Calculated properties

## solid Al(thf)Br3, molecular crystal, space group P21, an ordered model of a disordered crystal
rev-vdW-DF2 results
⟨Al–Br⟩: 2.298 Å
⟨Al–O⟩: 1.846 Å
minimum intermolecular Br–H distance: 2.87 Å
shortest intermolecular bromine–bromine contact distance: 3.78 Å
minimum intermolecular Br–O distance: 3.47 Å
minimum intermolecular Br–Al distance: 4.12 Å